First-principles data

LiZrRuRh (F-43m, #216) / r²SCAN+rVV10 / density 8.48 g/cm3 / decomposition energy ΔE_d (compound minus competing phases) 141 meV per atom / atomisation energy per atom 5.39 eV per atom / Fermi-level density of states 0.43 per eV per atom
CaAgAsO4 (Cmcm, #63) / DFT-r2SCAN / density 4.91 g/cm3 / decomposition energy ΔE_d (compound minus competing phases) -5 meV per atom / atomisation energy per atom 4.58 eV per atom